At the r2SCAN+rVV10 level, C₁₂H₁₅ClFN (space group P2₁, monoclinic) shows an effective mass of holes in the a direction of 3.4 m0 and a m_h* along b of 4.6 m0.
According to r2SCAN+U, NiAl₂TeO₆ (space group C2/c, monoclinic) has an effective electron mass in the b direction of 0.94 m0, a m_e* (2° from [001]) of 1.9 m0 and an effective mass of conduction electrons along a direction inclined 2° to the reciprocal lattice vector a* of 25 m0.
According to DFT (r2SCAN), Fe₄ZnGe (space group C2/m, monoclinic) has an average volume of iron atoms by Bader partitioning of 11.7 Å^3, an average volume of zinc atoms by Bader partitioning of 11.8 Å^3 and an average volume of germanium atoms by Bader partitioning of 14.9 Å^3.
At the hybrid DFT (HSE06) level, ZrSnCl₆ (space group P3̄1c, trigonal) shows a calculated direct gap E_g^dir of 3.60 eV, a calculated E_g^SOC of 3.54 eV and a calculated minimum direct band gap with spin-orbit coupling of 3.57 eV.
According to r2SCAN+rVV10, KAuBr₂ (space group R3̄m, rhombohedral) has an electric field gradient V_zz at K of 0.74 ×10²¹ V/m², a (V_xx − V_yy)/V_zz at the K site of 0.00, an absolute value of the nuclear quadrupole coupling constant of potassium of 1.08 MHz, a K NQR frequency ν_NQR (highest line) of 0.539 MHz, an electric field gradient V_zz at Br of 34.5 ×10²¹ V/m² and a (V_xx − V_yy)/V_zz at the Br site of 0.00.
According to r2SCAN+rVV10, CaGa2Cl8 (space group C2/m) has an absolute value of the nuclear quadrupole coupling constant of gallium of 20.2 MHz and a Ga NQR frequency ν_NQR (highest line) of 10.1 MHz.
At the hybrid DFT (HSE06) level, CoSc6Te5 (space group C2/m) shows a magnitude of the largest Co magnetic moment within atomic spheres of 1.23 μB and a magnitude of the largest Sc magnetic moment within atomic spheres of 0.16 μB.
According to DFT (r2SCAN), Ni₅GeSb (space group P4/mmm, tetragonal) has a reflectivity for light of wavelength 450 nm of 50 %, a reflectivity for light of wavelength 550 nm of 61 %, a reflectivity for light of wavelength 633 nm of 65 % and a reflectivity for light of wavelength 650 nm of 66 %.